Calculated properties

DFT-LDA run on cubic ordered LiZnAs0.75P0.25 (space group P-43m) finished: formation energy = -0.5 eV atom⁻¹